First-principles data

crystal  symmetry  functional  formation energy [eV/atom]
BaGeC  Immm  r2SCAN+rVV10  -0.51